Simulation summary

crystal  space group  system  method  remark  result
a-Si2N2O with NH2, OH and NH surface densities of 1.7, 3.4 and 3.4 nm⁻²  -  reaction N-H* + Si2H6 → N-SiH3* + SiH4, 1.18 nm² cell  rev-vdW-DF2//r2SCAN+rVV10  not checked against measurements; its edge-sharing tetrahedra may be unusually reactive; one patch of a glass that a learned potential made; the slab has a lower form  reaction energy (from the separated reactants to the adsorbed products) -0.67 eV; reaction energy (from the separated reactants to the separated products) -0.43 eV; desorption energy of the gaseous product 0.24 eV
*MoOI2 → *MoI2 + *O on Mo3Si(110) (Si-terminated)  -  -  r2SCAN+rVV10//rev-vdW-DF2  this method puts whole depositions too far uphill  reaction energy (each species adsorbed separately) 0.31 eV
a-In–Ga–Zn–O with cation ratio In:Ga:Zn = 3:1:2  -  O atom (bonded to 1 In, 1 Ga and 1 Zn; to 3 In without the defect; 3.93 Å from the defect) at interstitial H (charge -1; as a hydroxyl; nearest metals Zn at 2.2 Å, In at 2.5 Å, In at 2.7 Å, Ga at 3.3 Å and Ga at 3.3 Å)  HSE06 on r2SCAN geometries  such values missed their lab check; a learned potential made the glass; the structure isn't a minimum in HSE06; it may ionize in a larger cell; metals trap two of the electrons, and in HSE06 such forms are almost never as stable as charge +1; includes a lasting rearrangement of the glass  quadrupole coupling C_Q of ¹⁷O 5.20 MHz
Ge-doped t-ZrO2 (P42/nmc, 6.25% Ge on cation sites)  -  clamped to the polar phase's (001) plane at -1% biaxial strain, in its own lowest orientation, one quasi-random Zr30Ge2O64 cell  HSE06 on r2SCAN+rVV10 geometries  not checked against measurements  calculated band gap (counting any defect levels) 5.88 eV
porous OSG (SiCOH) with CH3/Si = 2/3 (Si27C18O45H54 cell)  -  one CH4 molecule, at one cell's lowest site, centred 2.55 Å from the nearest atom of the undisturbed glass, closest contact H to H 2.34 Å  r2SCAN on r2SCAN+rVV10 geometries  not checked against measurements; the glass is a bond-switching model  solution energy (from the free gas, negative if bound) -0.04 eV
polar Pca2₁ phase of Hf0.5Zr0.5O2 with 3.12 cat.% Al and F on 1.56% of anion sites  -  stress-free, one quasi-random Zr16Hf15AlO63F cell  LDA  not checked against measurements  lattice constant a 5.199 Å; lattice constant b 4.987 Å; lattice constant c 5.012 Å
interstitial H near the interface of amorphous HfO2 on amorphous InGaZnO4  -  1.0 Å into the amorphous InGaZnO4 from interface 2, bonded to 1 O at charge +1, bonded to 1 Hf + 2 Zn at charge -1, Fermi level at the VBM of amorphous InGaZnO4, against H2 molecules  r2SCAN  one site in one model; not checked against measurements  formation energy (charge +1) -2.79 eV; formation energy (charge -1) 3.51 eV
planar-constrained hexagonal h-ZnO with 25% of the cations replaced by Na and 25% by Ga  -  stress-free, one quasi-random Zn24Na12Ga12O48 cell  r2SCAN  not checked against measurements  lattice constant a 3.525 Å; lattice constant c 4.369 Å
non-crystalline TiO2 with 4.1 surface OH groups per square nanometer  -  reaction O-H* + Ru(EtCp)2 → O-Ru(EtCp)* + EtCpH (Ru(EtCp)2 = bis(ethylcyclopentadienyl)ruthenium) at a full inhibitor layer of acetylacetone (enol) (bound by Hacac + OH* → C5H7O2* + H2O; 2.0 per nm²), 1.46 nm² cell, gas at 10 Pa  transition-state theory on optB88-vdW//r2SCAN+rVV10  not checked against measurements; from a constrained structure, not a true saddle; one patch of a glass that a learned potential made; with estimated vibrations  log10 of the net rate per site in s⁻¹, ignoring competing reactions (150 °C) -20.9; log10 of the net rate per site in s⁻¹, ignoring competing reactions (250 °C) -15.9; log10 of the net rate per site in s⁻¹, ignoring competing reactions (350 °C) -13.6
a-In–Ga–Zn–O with cation ratio In:Ga:Zn = 2:1:1  -  O atom (bonded to 1 Ga and 3 Zn; 3.48 Å from the defect) at an O vacancy (charge +2; the missing O was bonded to 3 In and 1 Zn; nearest metals In at 2.1 Å, In at 2.4 Å, Zn at 2.5 Å, In at 2.8 Å and Zn at 3.1 Å)  LAK on r2SCAN geometries  such values missed their lab check; a learned potential made the glass; includes a lasting rearrangement of the glass  quadrupole coupling C_Q of ¹⁷O 3.11 MHz
gas-phase dissociative ionization e⁻ + GaMe(PH3) → GaMe⁺ + PH3 + 2 e⁻  -  -  PBE0-D3(BJ)//ωB97X-D3(BJ)  not checked against measurements  thermochemical threshold energy at 0 K 7.88 eV
amorphous SiO2 with 4.1 OH per nm²  -  surface Si atom (bonded to H and 3 O; 3.5 Å below the adsorbate-free surface's top heavy atom) beside reacted SiH3(NiPr2) (split into C6H16NSi (on O) and H (on Si)), coverage 0.69 per nm²  r2SCAN ΔSCF on r2SCAN+rVV10 geometries  its lab check passed, but had no case like this; one small patch, and a learned potential made the glass; the surface is metastable, as it has a lower form; other products may be lower  core-level Si 2p3/2 binding energy (from the vacuum level of the adsorbate-free surface, calibrated to one measured line) 108.24 eV; core-level Si 2p3/2 binding-energy shift (relative to the substrate's own line) -0.62 eV; initial-state part of the Si 2p3/2 shift (relative to the substrate's own line) -0.59 eV; final-state (screening) part of the Si 2p3/2 shift (relative to the substrate's own line) -0.03 eV
β-Ga2O3  C2/m, #12  substitutional zinc impurity at the gallium site (Zn(Ga)), tetrahedral Ga site, charge -1, no free-carrier scattering, 1e20 defects/cm³  PBEsol (partly with r2SCAN force constants) + T-matrix and Boltzmann transport  the same calculation in r2SCAN missed its lab check on dopants that give free carriers; the defect's scattering is probably a little low  mean phonon-defect scattering rate from the force-constant change alone (1.5 THz) 0.51 ns⁻¹; mean phonon-defect scattering rate from the force-constant change alone (2 THz) 2.4 ns⁻¹; mean phonon-defect scattering rate from the force-constant change alone (3 THz) 14 ns⁻¹; mean phonon-defect scattering rate from the force-constant change alone (4 THz) 26 ns⁻¹; mean phonon-defect scattering rate from the force-constant change alone (6 THz) 42 ns⁻¹
gaseous BS  -  name: boron monosulfide  ωB97M-V//ωB97X-D3(BJ)  -  change in the cation's energy on relaxing from the neutral's geometry -0.16 eV; change in the anion's energy on relaxing from the neutral's geometry -0.10 eV
5-cation-layer CeO2(111) slab (fluorite, Fm-3m) in vacuum  -  with 1 × (O replaced by 2 F) on each face per 51 Å² cell  r2SCAN+rVV10  not checked against measurements  change from the bulk in the spacing between cation layers 1 and 2 (counted from the surface, mean of both faces) -0.3 %; change from the bulk in the spacing between cation layers 2 and 3 (counted from the surface, mean of both faces) 0.1 %
otherwise clean Si(001)-2×1, with one Ge atom just under the site  -  reaction SiH3* → SiH2* + H* (decomposition of an adsorbed fragment; the group's H moves to a surface Si atom that is three or more bonds from its site, and its Si atom bonds to a surface Si atom that is bonded to its site) at the two atoms of one dimer (Si-SiH3 and Si-H), 2.36 nm² cell  r2SCAN+rVV10  not checked against measurements; a bare dimer is flat rather than buckled in some state; other bonds change too; the product isn't quite the equation's  reaction energy 0.74 eV
orthorhombic zirconium silicide ZrSi  Cmcm, #63  randomly distributed Si vacancies, 6.2 per 100 lattice sites, or 12% of the Si sites  r2SCAN on PBEsol geometries  -  density of states at the Fermi level 0.50 states/(eV atom)
Si(100)-(2×1):H with one H per dimer atom  -  etch step (*Si)2(*SiH)SiF + HF(g) + H2O(g) → (*Si)2SiF2 + *SiH2 + H2O(g) (HF breaking the Si-Si dimer bond, with H2O as the proton's relay; biaxially strained by -2%), 1.14 nm² cell  rev-vdW-DF2//r2SCAN+rVV10  r2SCAN+rVV10 missed its lab check on barriers  activation barrier (from the adsorbed state) 1.08 eV; transition-state energy (relative to the separated reactants) 0.32 eV; reverse barrier (from the adsorbed products) 1.86 eV
Si dangling bond (backed by one Ge, one O and one Si) near the interface of HfO2/SiO2 on Si0.75Ge0.25(001) strained to Si  -  0.6 Å into the Si0.75Ge0.25 from interface 1, the upper (001) face of Si0.75Ge0.25 against SiO2, total charge 0, reaction: Si• + HCl → Si-Cl + H  LC-ωPBE  one path at one site in one model; the molecule starts bonded to another atom; the released atom ends up bonded, not free; an end point may not be fully relaxed; the products have a lower arrangement; not checked against measurements  reaction energy (final less initial state) 0.69 eV
CH3C adlayer on the Al-terminated Al3Ta (110) facet  -  1.4 nm² cell  rev-vdW-DF2  the surface itself rearranges  work function (7.2 per nm²) 3.69 eV; work function (12.9 per nm²) 3.36 eV; mean Bader charge per adsorbate (12.9 per nm²) -1.76 e
the gas-phase reaction [CaCl2]2 → 2 CaCl2  -  -  a collision-limit estimate on r2SCAN-D4//PBE0-D3(BJ)  not checked against measurements  log10 of an upper bound on the high-pressure rate constant in s⁻¹ (200 °C) -6.6; log10 of an upper bound on the high-pressure rate constant in s⁻¹ (300 °C) -2.5; log10 of an upper bound on the high-pressure rate constant in s⁻¹ (400 °C) 0.4
β-Si3N4(0001) surface with OH and NH densities of 6.0 and 6.0 nm⁻², respectively  -  reaction Ru(PhEt)(Et-chd) → RuC8H12(H)* + C8H10* (addition of the surface's N-H to its Et-chd ligand and its Ru, with what it took from the surface in brackets, in which further bonds part too; Ru(PhEt)(Et-chd) = (1-ethyl-1,4-cyclohexadiene)(ethylbenzene)ruthenium), 1.50 nm² cell  ωB97M-V//r2SCAN+rVV10  not checked against measurements; other bonds change too; the path runs on past a lower product; the slab has a lower form  reaction energy (from the separated reactants to the adsorbed products) 0.77 eV
Si_DB–F complex (Si back-bonded to Ge, O and Si) close to the interface of the HfO2/SiO2 bilayer with Si0.5Ge0.5(001) fully strained to Si  -  0.4 Å into the Si0.5Ge0.5 from interface 4, the lower (001) face of Si0.5Ge0.5 against SiO2  r2SCAN  one site in one model; the site was built around H, so may be tight; a lower structure may be missing; not checked against measurements  binding energy (positive if bound) relative to interstitial F 6.6 Å into the Si0.5Ge0.5 (Fermi level at the VBM of Si0.5Ge0.5) 3.46 eV; binding energy (positive if bound) relative to interstitial F 6.6 Å into the Si0.5Ge0.5 (Fermi level at mid-gap of Si0.5Ge0.5) 3.47 eV; binding energy (positive if bound) relative to interstitial F 6.6 Å into the Si0.5Ge0.5 (Fermi level at the CBM of Si0.5Ge0.5) 3.15 eV
rutile TiO2 with 1 Al for Ti and 1 interstitial H in 8 formula units  -  lowest arrangement found, stress-free, space group P1, the ideal rutile cell's axes a ≤ b, single domain at 0 K and fixed strain  LDA  the same calculation in r2SCAN+rVV10 missed its lab check; undoped rutile TiO2 comes out much too soft  permittivity between fields of ±1 MV/cm (along c) 117; polarization induced by 1 MV/cm (along c, in the stiffer sense) 10.22 μC/cm²; energy density stored at 1 MV/cm (along c, in the stiffer sense) 4.94 J/cm³; polarization induced by 1 MV/cm (along c, in the softer sense) 10.24 μC/cm²; energy density stored at 1 MV/cm (along c, in the softer sense) 4.97 J/cm³